Calculated properties

According to r2SCAN+rVV10, the interface between titanium nitride (001) and baddeleyite-structured zirconia(−111) has an equilibrium interface separation deq of 1.82 angstrom. At the DFT-r2SCAN level, a Sb3Pd/a-HfSiO4 gate stack (remark: a learned potential made the glass) shows a separated-electrode WF of 4.38 eV and a work of separation with slabs frozen at the interface geometry of 0.141 J m-2. According to r2SCAN+rVV10, an orthorhombic lead zirconate (001)/cubic gallium antimonide (100) stack has an ideal work of separation (W_sep) of 1.13 J m-2, a closest atomic contact across the interface of 1.87 angstrom and a dipole potential step across the interface of -1.22 eV. According to r2SCAN+rVV10, an orthorhombic CaAg(010)/cubic SrMg(110) stack has an ideal work of separation (W_sep) of 0.961 J m-2, a closest atomic contact across the interface of 3.15 angstrom and a contact potential Vc of -0.150 eV. According to r2SCAN+rVV10 with HSE06 band edges, the molybdenum disilicide (110)/1L-GaTe junction (remark: this method failed a lab check: a barrier's change between two contacts, against spectra) has an n-SBH of 0.438 eV and a p-SBH of 1.68 eV. At the r2SCAN+rVV10 level, a tetragonal barium orthostannate (001)/cubic niobium iron antimonide (110) stack, fit 2 shows an ideal work of separation (W_sep) of 1.18 J m-2, a closest atomic contact across the interface of 1.86 angstrom and a dipole potential step across the interface of -3.57 eV. According to r2SCAN+rVV10, a cubic lead(100)/tetragonal Ag2BaGeS4(001) stack (remark: this method failed a lab check: work of separation) has an ideal work of separation (W_sep) of 0.459 J m-2. According to r2SCAN+rVV10 with HSE06 band edges, the tetragonal zirconium germanate (001)/cubic SiC2N4(100) heterointerface has a VBO (film relative to the substrate) of -1.44 eV and a CBO (film relative to the substrate) of -1.18 eV. At the r2SCAN+rVV10 with HSE06 band edges level, Cu(001) on Sr2TiO4(001) (K2NiF4 structure) shows an n-SBH of 0.425 eV. At the r2SCAN+rVV10 level, a cubic PdGa(100)/cubic titanium nitride (100) stack shows an ideal work of separation (W_sep) of 1.41 J m-2, a closest atomic contact across the interface of 2.20 angstrom and a contact potential Vc of 1.61 eV. According to r2SCAN+rVV10 with HSE06 band edges, the rhombohedral KPrO2(10-14)/tetragonal copper indium sulfide (110) heterointerface (remark: 4f levels left out) has a VBO (film relative to the substrate) of -0.951 eV and a CBO (film relative to the substrate) of 2.88 eV. At the r2SCAN+rVV10 with HSE06 band edges level, the trigonal SrZn2P2(0001)/cubic zinc selenide (111)A heterointerface shows a VBO (film relative to the substrate) of 0.666 eV and a CBO (film relative to the substrate) of -0.230 eV.